Calculated properties

4H-silicon carbide, beryllium at the silicon position neighboring nitrogen at the carbon position, 4H polytype, charge 0, spin 1/2, on the hexagonal site of C and the hexagonal site of Si, about Cs symmetry, nucleus: C with 4 Si at 1.88 to 1.89 Å, 2.98 Å from the atom with the most spin by r2SCAN on HSE06 geometries (remark: in a test radical the isotropic part was over 25% off the all-electron value) → A_iso(¹³C) 10.4 MHz, ¹³C anisotropic hyperfine parameter b (A∥ = a + 2b) 4.45 MHz
a shorted capacitor of polar (Pca21) Hf0.5Zr0.5O2 (001) between Ti-ended TiN(111) electrodes, 8 cation planes thick, ordered alloy, rock-salt TiN strained to fit the film, abrupt single-domain model, polarization counted from cubic fluorite, with Y in place of all the outermost cations and 1/2 O removed for each outermost cation at its top interface, polarized away from the top interface by r2SCAN+rVV10 (remark: not checked against measurements; the film became distorted at an interface) → out-of-plane polarization ratio P_mid-film/P_bulk 73 %
aqueous cleavage of the Si-O bond of SiF-O at a corner of the prism Si6O9, on the edge between its two triangles, whose other corners bear H (a cluster model of SiO2) by HF2⁻, 3 additional explicit water molecules, 1 M etchant, associative mechanism by PBE0-D3(BJ)/SMD//B3LYP-D4 (remark: this method missed its lab check) → free energy of activation ΔG_act (25 °C, max. rise from reactants or any prior minimum) 45.6 kJ/mol, log10 of the reaction rate per bond in 1/s from the Eyring equation at 25 °C with 1 M etchant 4.8
a-GaZnO (Ga:Zn = 1:2), Zn atom (bonded to 3 O; to 4 O without the defect; 2.41 Å from the defect) at an O vacancy (charge +2; the missing O was bonded to 1 Ga and 2 Zn; nearest metals Zn at 2.4 Å, Ga at 2.4 Å, Zn at 3.0 Å, Zn at 3.2 Å and Zn at 3.5 Å) by DFT (r2SCAN) (remark: not checked against measurements; a learned potential made the glass; without the cell's charged background, about 0.2 eV higher per unit of positive charge; with the core hole its sign may differ) → initial-state zinc 1s core-electron binding energy minus its mean value in the film without defects 0.94 eV, initial-state Zn 1s core-level shift (CLS) from the same atom's binding energy in the pristine structure 1.30 eV
the reaction NbCl5* → NbCl4* + Cl* on Si-terminated NbSi2(10-12) precovered with 5.2 I per nm², 1.53 nm² cell by optB88-vdW//rev-vdW-DF2 (remark: the same calculation in rev-vdW-DF2 missed its lab check on clean surfaces' barriers; only an estimate, as no saddle converged; it binds differently on the clean surface) → transition-state destabilization relative to the clean surface, both energies referenced to the gas (positive = less stable) 1.47 eV
silicon carbodiimide nitride (Aea2, #41), chromium interstitial by hybrid DFT (HSE06) (remark: a lower state may be missing; less sure for a partly filled d or f shell; a charge may not be stable; the host's gap may be too narrow; this method missed its lab check) → (−1/0) charge transition level above the VBM 4.18 eV, (−1/0) charge transition level below the CBM 1.60 eV
dissociation of adsorbed SiClI2 into adsorbed SiI2 and Cl on Ni/Si-terminated NiSi(010) (b < a < c setting) by r2SCAN+rVV10//rev-vdW-DF2 (remark: the same calculation in rev-vdW-DF2 missed its lab check) → ETS − EIS, with the adsorbed reactant as initial state 0.50 eV
a-InZnO (In:Zn = 1:1), In atom (bonded to 5 O; 3.32 Å from the defect) at an O vacancy holding one H (charge -1; as H on metal; the missing O was bonded to 1 In and 3 Zn; nearest metals Zn at 2.2 Å, Zn at 2.2 Å, Zn at 2.2 Å, In at 2.3 Å and Zn at 2.7 Å) by HSE06 on r2SCAN geometries (remark: such values missed their lab check, which had only other elements; a learned potential made the glass; it may ionize in a larger cell; metals trap two of the electrons, and in HSE06 such forms are almost never as stable as charge +1; the sign means little, as η is near 1) → nuclear quadrupole interaction constant C_Q(¹¹⁵In) -128 MHz
tetragonal (P42/nmc) Hf0.25Zr0.75O2 with Al on 12.5% of the cation sites and compensating vacancies on 3.12% of the O sites, stress-free, one quasi-random Zr21Hf7Al4O62 cell by DFT (LDA) (remark: the same calculation in r2SCAN+rVV10 missed its lab check; a more distorted form of the stress-free polar phase is lower; the tetragonal cell is distorted, and is tetragonal only on average) → total energy difference with respect to the polar Pca2_1 polymorph -66.0 meV per formula unit
amorphous InGaZnO4 of low density (4.75 g/cm³), Ga atom (neighbours O at 1.88, 1.90 and 1.92 Å; nearest metal Ga at 2.81 Å; 1.78 Å from the defect) with the most spin in its sphere at an O vacancy with two H 3.0 Å away (charge +1; as H2; the missing O was bonded to 1 Ga and 2 Zn; the metals nearest to the vacant site are Ga at 1.8 Å, Zn at 2.6 Å, Zn at 2.8 Å, In at 3.1 Å and Ga at 3.7 Å) by LAK on r2SCAN geometries (remark: not checked against measurements; a learned potential made the glass; the structure isn't a minimum in HSE06; the isotropic part lacks core polarization; this form is never the stable one in HSE06) → ⁶⁹Ga Fermi-contact hyperfine constant 3029 MHz, principal ⁶⁹Ga hyperfine coupling constant of smallest magnitude 2953 MHz, intermediate-magnitude principal component of the gallium-69 hyperfine interaction 2955 MHz, principal value of A(⁶⁹Ga) with the largest magnitude 3180 MHz
H-terminated Si0.5Ge0.5(100)-(2×1) with one H per dimer atom, etch step (*Ge)2(*SiH)Ge• + COF2(g) → (*Ge)2(*SiH)GeF + COF(g) (the dangling bond taking F from COF2), 1.22 nm² supercell by r2SCAN+rVV10 (remark: one random arrangement of the alloy) → Δμz per cell (TS − initial surface, z pointing out of the surface) -0.20 e Å, charge q on the reacting Ge at the TS geometry by Hirshfeld partitioning 0.11 e, charge q on the reacting C at the TS geometry by Hirshfeld partitioning 0.22 e, charge q on the reacting F at the TS geometry by Hirshfeld partitioning -0.11 e, change in perpendicular dipole moment per cell from the starting surface to the end of the step (positive towards the vacuum, any evolved gas removed) -0.21 e Å
initial complex of NbH3Cl2 with AlH3 on the gas-phase ligand-exchange pathway to NbH4Cl + AlH2Cl, multiplicity = 1 by PW6B95-D3(BJ)//ωB97X-D3(BJ) (remark: not checked against measurements) → H_rel (298 K, separated reactants as zero) -146.1 kJ/mol
a-InGaO (In:Ga = 1:2), O atom (neighbours Ga at 1.82 Å (which has 4 O), Ga at 1.96 Å (3 O), In at 2.10 Å (5 O); 2.35 Å from the defect) at an O vacancy (charge 0; the missing O was bonded to 1 In and 2 Ga; nearest metals Ga at 1.5 Å, In at 1.9 Å, Ga at 2.4 Å, In at 3.2 Å and Ga at 3.6 Å) by r2SCAN with a full core hole (remark: such values missed their lab check; a learned potential made the glass) → O K-edge onset energy relative to that of the same atom in the defect-free cell -0.68 eV, shift in the center of gravity of the O K-edge absorption relative to the same atom without the defect -0.05 eV
GaN in the NaCl (B1) structure containing 4.17% strontium and 4.17% hafnium on the metal sites, σ = 0, single SQS configuration, Ga44Sr2Hf2N48 by r2SCAN+rVV10 (remark: not checked against measurements) → a lattice parameter 4.282 Å
a free-standing (010) film of 6 cation layers cut from polar orthorhombic (Pca21) HfO2, polar axis c, with 1 × (O added as a peroxide) on each face per 26 Å² cell by r2SCAN+rVV10 (remark: not checked against measurements; the bare film is only metastable) → chemisorption energy per O from O2 as a peroxo species on the bare film (negative when favoured) 0.021 eV, change in ionization potential relative to the bare film (from the bulk VBM, averaged over both surfaces) -0.03 eV
cubic Y2O3 (Ia-3), Ge on Y's site, on the Y site with 6 O neighbours at a mean 2.28 Å, net spin 0 μB at charge -1 and 1 μB at charge -2, in a metastable form at charge -1 by DD-r2SCAN (remark: one vibration describes it poorly; the carrier changes its orbital on the way; such barriers missed their lab check, and real ones can be far lower) → Marcus electron-capture barrier, q = -1 0.02 eV
hydroxylated wurtzite ZnO(0001), with 5.6 bridging OH per nm², surface Zn atom (bonded to 4 O; 1.3 Å below the adsorbate-free surface's top heavy atom) beside the adsorbed product of the step OH* + HCOOH → O2CH* + H2O, coverage 0.92 per nm² by r2SCAN ΔSCF on r2SCAN+rVV10 geometries (remark: the slab has an unscreened polarization field; the slab's own field lowers the top's lines by roughly 0.2 eV against the substrate's; the product may have lower forms) → binding energy offset of the zinc 2p3/2 photoemission peak from the substrate's own peak 0.69 eV, initial-state component of the Zn 2p3/2 binding energy shift with respect to the substrate line 0.48 eV
fcc Rh(111)/N-terminated NaCl-type TiN(111) (3 atomic layers)/fcc Rh(111) stack, stacking sequence from the bottom, 9:7:9 surface-cell match, coherency strain at most 1.2%, relative azimuthal rotation of close-packed rows between neighbours 19° then 19°, untwinned leads of identical orientation by DFT-PBEsol (remark: the same calculation in r2SCAN missed its lab check; an idealized interface) → Wad of the Rh(bottom)/TiN interface 3.05 J m⁻²
MoF5 adsorbed on Si-terminated Mo3Si(110) precovered with 5.9 CH3 per nm², 1.35 nm² cell by RPBE//rev-vdW-DF2 (remark: the same calculation in rev-vdW-DF2 missed its lab check on clean surfaces; the layer rearranges into a higher form than its reference, and a lower one may exist) → binding energy to the surface (negative if bound) 0.37 eV
molecule of N2 occupying an interstice in an amorphous oxide of In and Zn in the atomic ratio 1:5, averaged over void-adjacent sites by DFT (r2SCAN) (remark: a learned potential made the glass; not checked against measurements; a lower hop is often missed; one hop doesn't show how mobile it is) → minimum Ea for one intersite jump of N2 (q = 0) 1.51 eV
TS for the homogeneous vapor-phase exchange of ligands that converts Ti(CH3)Cl3 and SiH2Cl2 into TiH(CH3)Cl2 and SiHCl3, reaction path with spin multiplicity 1 by ωB97X-D3(BJ) → magnitude of the imaginary vibrational frequency 136 1/cm, r(Ti–Si) for the extra bond linking the two reactants 3.29 Å, Ti-Si Mayer bond order (extra bond between the reactants) 0.13, Hirshfeld partial charge summed over the first reactant's atoms -0.03 e
2H-MoSe2 (space group P63/mmc) doped with 2.0×10²¹ cm⁻³ chlorine occupying 6.25% of the selenium sites, bulk, supercell with neutral dopants, fixed undoped r2SCAN+rVV10 lattice, Wyckoff site symmetry 3m, spin-orbit coupling omitted by LAK on r2SCAN+rVV10 geometries (remark: not checked against measurements; another form is close in energy, and other methods may prefer it; its carriers are neither clearly free nor bound; the conduction band edge is ill-defined) → majority-spin energy shift due to doping of the lowest-lying state of the split conduction band bottom -0.622 eV, spectral weight of the lowest CBM-derived majority-spin level 14 %, shift of the second-lowest majority-spin component of the split CBM relative to the undoped CBM -0.167 eV, percentage spectral weight of the second-lowest split CBM level, majority-spin channel 55 %, majority-spin shift of the third-lowest conduction-band-edge sublevel upon doping 0.134 eV, percentage spectral weight of the third-lowest split CBM level, majority-spin channel 16 %
fluorinated rutile SnO2(110) surface with F coverage of 9.3 nm⁻², ligand transfer F* + Hhfac → hfac* + HF, which hands hfac to a top Sn atom (originally bonded to 5 O and 1 F), surface unit cell of 1.29 nm² by r2SCAN+rVV10 (remark: sensitive to the slab's thickness) → ZPE correction to the activation energy from the adsorbed state -0.07 eV, ΔZPE‡ (separated reactants → TS) -0.05 eV, zero-point vibrational energy correction to the adsorption energy before reaction 0.01 eV
the reaction Ti(N(CH3)2)4(g) + 2 SiH2Cl2(g) → TiSi2(s) + 2 HN(CH3)2(g) + 2 CH3NCH2(g) + 4 HCl(g) by RPBE//rev-vdW-DF2 (remark: this method missed its lab check, putting depositions too far uphill) → ΔE_rxn (electronic) 4.57 eV, ΔG at 200 °C with each gas at 1 bar 1.15 eV, ΔG at 300 °C with each gas at 1 bar 0.48 eV, ΔG at 400 °C with each gas at 1 bar -0.19 eV
HZO (Pc, #7), silver at the hafnium position, polar orthorhombic phase, Hf and Zr in alternate (001) planes, charge -2, spin 1/2, about C1 symmetry, nucleus: O with 2 Zr at 2.11 to 2.29 Å and 2 Hf at 2.15 to 2.24 Å, 4.5 Å from the atom with the most spin by r2SCAN on HSE06 geometries → ¹⁷O NQCC -1.55 MHz, N↑ − N↓ in the atom's Voronoi cell 0.013 electrons
cubic gallium arsenide, antimony interstitial, ground-state configuration along the migration path by DFT-PBEsol (remark: a rival form or path lies close; the same calculation in r2SCAN missed its lab check) → V_rel (q = +1, EF = VBM) 38.5 Å³, relaxation volume ΔV_rel of the +1 charge state, Fermi energy at the conduction band edge 55.6 Å³
Sc-V co-doped m-Hf0.5Zr0.5O2 (P21/c), 9.38 cat% Sc and 9.38 cat% V, σ = 0, single SQS configuration, Hf13Zr13Sc3V3O64 by DFT-PBEsol → direction-averaged clamped-strain static permittivity 23.6, lowest principal static dielectric constant at constant strain 17.9, middle eigenvalue of the static dielectric tensor at fixed strain 25.1, largest principal low-frequency dielectric constant, clamped (fixed strain) 27.7
V_Ga near the interface of pseudomorphic Al0.5Ga0.5N on GaN(0001), in GaN, 6.2 Å from interface 1 (GaN (0001), Ga face, against Al0.5Ga0.5N), 4 N neighbours by TASK (remark: one site in one model; the same calculation in HSE06 missed its lab check) → effective correlation energy U (negative for negative-U behavior), charge state -1 0.44 eV, effective correlation energy U (negative for negative-U behavior), charge state -2 0.43 eV
gas-phase ion-pair formation e⁻ + TaEtCl3 → TaEtCl2⁺ (rearranged) + Cl⁻ + e⁻ by CCSD(T)//ωB97X-D3(BJ) (remark: not checked against measurements) → thermochemical threshold at 0 K 7.78 eV
reaction of WH3(O)Cl with H2 to form WH4(O) and HCl in the gas phase by collision-limit rate theory on r2SCAN-D4//ωB97X-D3(BJ) (remark: the same calculation in ωB97M-V missed its lab check on rates; no saddle was found, and the real rate may be far lower) → upper bound on log10(k∞/cm³ molecule⁻¹ s⁻¹) at 100 °C -35.1, upper bound on log10(k∞/cm³ molecule⁻¹ s⁻¹) at 200 °C -29.3, upper bound on log10(k∞/cm³ molecule⁻¹ s⁻¹) at 300 °C -25.6, upper bound on log10(k∞/cm³ molecule⁻¹ s⁻¹) at 400 °C -23.0
Si–O bond-breaking step in the wet etching of SiO2 (modeled by the SiF3-OSiH3 cluster) by CH3COOH(aq), 3 additional explicit water molecules, 1 M etchant, associative mechanism by PBE0-D3(BJ)/SMD//B3LYP-D4 (remark: this method missed its lab check) → free energy of activation ΔG_act (25 °C, max. rise from reactants or any prior minimum) 57.9 kJ/mol, log10 of the reaction rate per bond in 1/s from the Eyring equation at 25 °C with 1 M etchant 2.6
attack of H3PO4(aq) that breaks the Si–N bond of SiF3-N(SiH3)2 (a cluster representing silicon nitride), 2 extra explicit H2O, [etchant] = 1 M, associative alternative to the lowest pathway found by r2SCAN-D4/SMD//B3LYP-D4 (remark: this method missed its lab check; ωB97M-V's Si-N barriers are far below those from measured etch rates) → free energy of activation ΔG_act (25 °C, max. rise from reactants or any prior minimum) 30.2 kJ/mol